DFT results

## Al segregated at the Σ5 (210)[001] symmetric tilt grain boundary in fcc Rh, one Rh atom replaced by solute per 0.81 nm² of GB, 1.1 Å from the boundary plane
DFT (r2SCAN) results
remark: this method missed its lab check
energy of the segregated solute minus that of the solute on a substitutional site in bulk Rh: -0.27 eV